Simulation summary

GAM predicts that a neutral V_{Sb} center (site 2 of 2) in Sb5 Sr8 Te1 (I-4) (28 atoms per supercell) has a density of states within about 0.4 eV of the Fermi energy of 0.173 states/eV per atom.
MS0 predicts that Ta1 W1 (P4/nmm) has a density of states within about 0.4 eV of the Fermi energy of 0.649 states/eV per atom.
r2SCAN gives Y substituting for Ca in SrCa2Mg9 (R-3m) (1 in 8) a density of states within about 0.4 eV of the Fermi energy of 0.573 states/eV per atom.
r2SCAN+rVV10 predicts that Sn3Ge2Se10 (P-3m1) has a density of states within about 0.4 eV of the Fermi energy of 0.252 states/eV per atom.
HSEsol+SOC predicts that Se2 Ta1 (Cmce) has a density of states within about 0.4 eV of the Fermi energy of 0.490 states/eV per atom.
PBEsol gives Hf substituting for V in V2AlC MAX phase (P63/mmc) (1 in 16) a density of states within about 0.4 eV of the Fermi energy of 0.534 states/eV per atom.
HSE06 predicts that MgTiGa2 (P4/mmm) has a density of states within about 0.4 eV of the Fermi energy of 0.302 states/eV per atom.
r2SCAN gives a neutral Zr_{Hf} center in Co6 Hf2 Si6 Zr1 (C2/m) (30 atoms per supercell) a density of states within about 0.4 eV of the Fermi energy of 0.481 states/eV per atom.
mBEEF predicts that ZrIrGe (Pnma) has a density of states within about 0.4 eV of the Fermi energy of 0.521 states/eV per atom.
MS-B86bl gives Ta4Nb2C3 (P3m1) a density of states within about 0.4 eV of the Fermi energy of 0.309 states/eV per atom.
PBEsol predicts that Zn substituting for Si in Y2PtSi3 (P6/mmm) (1 in 12) has a density of states within about 0.4 eV of the Fermi energy of 0.376 states/eV per atom.
PBEsol predicts that Mn substituting for V in VNi3Se4 (P-43m) (1 in 4) has a density of states within about 0.4 eV of the Fermi energy of 0.810 states/eV per atom, a spin polarization near EF of -6.57 %, a total spin magnetic moment of the cell of 3.868 Bohr magnetons and a maximum spin magnetic moment on a single atom of 0.845 Bohr magnetons.
optB86b-vdW predicts that Ni4 U1 Zn1 (F-43m) has a density of states within about 0.4 eV of the Fermi energy of 1.414 states/eV per atom.
r2SCAN+SOC predicts that an Ag_{Mg} center in Au1 Ca4 Mg1 (F-43m) (1 out of 4) has a density of states within about 0.4 eV of the Fermi energy of 0.828 states/eV per atom.
r2SCAN+SOC gives Hf5 N6 Ti1 (P-6m2) a density of states within about 0.4 eV of the Fermi energy of 0.243 states/eV per atom.
r2SCAN predicts that a K_{Ba} center (site 1 of 2) in Ba3 Hf2 O9 Y1 (P-3m1) (doped with 11.1% potassium) has a density of states within about 0.4 eV of the Fermi energy of 0.729 states/eV per atom.
PBEsol predicts that Si substituting for Bi in AuBiOS (Cmme) (1 in 8) has a density of states within about 0.4 eV of the Fermi energy of 0.124 states/eV per atom.
SCAN+rVV10 predicts that Ge7 Si2 Sn3 (P3m1) (remark: doubtful) has a density of states within about 0.4 eV of the Fermi energy of 0.170 states/eV per atom.
PBEsol predicts that a Li_{Cu} center (site 1 of 4) in Au2 Cu4 Pd1 Sn5 (P3m1) (1 out of 12) has a density of states within about 0.4 eV of the Fermi energy of 0.399 states/eV per atom.
BEEF-vdW gives a neutral H_{i} center in Hf1 Se6 Sn1 Ta1 (Cm) (27 atoms per supercell) a density of states within about 0.4 eV of the Fermi energy of 0.236 states/eV per atom.
r2SCAN+rVV10 predicts that SnTe2 (P63mc) has a density of states within about 0.4 eV of the Fermi energy of 0.423 states/eV per atom.
r2SCAN gives a neutral V_{I} center in Ba4 Br1 I1 Se2 (P2/m) (32 atoms per supercell) a density of states within about 0.4 eV of the Fermi energy of 0.469 states/eV per atom.
PBEsol gives Co2 Ir1 Ti3 (P-3m1) a density of states within about 0.4 eV of the Fermi energy of 0.981 states/eV per atom, a spin polarization near EF of 11.95 %, an arithmetic mean of the Voigt and Reuss shear moduli of 69.22 GPa, a Young's modulus (Voigt–Reuss–Hill average) of 186.0 GPa, an elastic stiffness constant C11 of 299.9 GPa and an elastic stiffness constant C12 of 156.7 GPa.
HSE06 predicts that a C_{N} center (4-fold site) in Ba5 F2 N4 Nb1 (Amm2) (1 out of 16) has a density of states within about 0.4 eV of the Fermi energy of 0.144 states/eV per atom.
MS1 predicts that a neutral Ti_{Ta} center (next to 1 Ti and 7 W) in Ta6 Ti1 W5 (Immm) (24 atoms per supercell) has a density of states within about 0.4 eV of the Fermi energy of 0.945 states/eV per atom.
r2SCAN predicts that Bi1 Ni1 Te1 (P3m1) has a density of states within about 0.4 eV of the Fermi energy of 0.421 states/eV per atom.
HSE06 predicts that an Ag_{Cu} center in Co7 Cu1 Nb3 Ti1 (R3m) (1 out of 4) has a density of states within about 0.4 eV of the Fermi energy of 0.633 states/eV per atom.
r2SCAN+rVV10 predicts that O substituting for N in Co8N (Fm-3m) (1 in 4) has a density of states within about 0.4 eV of the Fermi energy of 0.789 states/eV per atom, a spin polarization near EF of -66.63 %, a total spin magnetic moment of the cell of 55.12 Bohr magnetons and a maximum spin magnetic moment on a single atom of 2.061 Bohr magnetons.
OFR2 gives Ag1 Pd3 Zn1 (C2/m) a density of states within about 0.4 eV of the Fermi energy of 0.466 states/eV per atom.
TM gives Hf1 Mo4 N8 W3 (Pm) a density of states within about 0.4 eV of the Fermi energy of 0.371 states/eV per atom.
r2SCAN+rVV10+SOC predicts that a Zr_{Sc} center in La1 Mg6 Sc1 (P4/mmm) (1 out of 4) has a density of states within about 0.4 eV of the Fermi energy of 0.508 states/eV per atom.
LAK predicts that a neutral Zr vacancy (6-fold site) in Zr5TaGe4 (P4/m) (30-atom cell) has a density of states within about 0.4 eV of the Fermi energy of 0.582 states/eV per atom.